Calculations on the reaction Mo(MeCp)(CO)2(NO) → O* + C8H7MoNO2* (Mo(MeCp)(CO)2(NO) = dicarbonyl(methylcyclopentadienyl)(nitrosyl)molybdenum) at a full inhibitor layer of aniline (bound by aniline → C6H6N* + ½ H2; 4.5 per nm²) on bare (100) face of TiN (1.78 nm² cell, gas at 10 Pa) with transition-state theory on r²SCAN+rVV10 (remark: not checked against measurements; from a constrained structure, not a true saddle; with estimated vibrations) yield a log10 of the reaction probability at 250 °C of -36.0.